Computed values

intermetallic Y4CoIrPd (space group P2/m, No. 10) / DFT (LDA) (remark: doubtful: it includes the strain energy of another functional's geometry) / energy of mixing ΔE_mix (reference states: Y4Ir2Pd and Y4Co2Pd, both in space group R-3m) 4.449 meV/atom